{"compound": "CmIn", "space_group": "P4/mmm", "method": "r2SCAN", "imaginary dielectric function ε2 (interband only) at 3 eV": 14, "imaginary dielectric function ε2 (interband only) at 5 eV": 7.7}
{"compound": "YCoGe3", "space_group": "I4mm", "method": "r2SCAN", "DOS(EF) [per eV per atom]": 0.30}
{"compound": "C17H20F2N4O3S", "space_group": "P1", "method": "r2SCAN+rVV10 shifted to the HSE06 gap", "RI at 589 nm (50° from the c axis)": 1.62, "real part of the refractive index at 589 nm with the electric field 18° off the a axis": 1.73, "n(589 nm) at 42° from the b axis": 1.81}
{"compound": "YZn11Si", "space_group": "C2/m", "method": "r2SCAN", "DOS(EF) [per eV per atom]": 0.23}